Calculated properties

- the (44-83) twin boundary in WC-type TaN: r2SCAN meta-GGA (remark: not checked against measurements) single-crystal cleavage work parallel to the boundary planes 6.96 J/m²